Computed values

TASK predicts that an O vacancy with added 2 F near the interface of orthorhombic Hf0.5Zr0.5O2(100) on amorphous SiO2 (0.3 Å into the orthorhombic Hf0.5Zr0.5O2 from interface 1) (remark: one site in one model; the same calculation in HSE06 missed its lab check) has a CTL (+1/0) relative to the o-Hf$_{0.5}$Zr$_{0.5}$O$_2$ VBM of 0.31 eV.